Simulation summary

PBE run on ThO [Fm-3m] finished: V/N = 16.6 Å³ per atom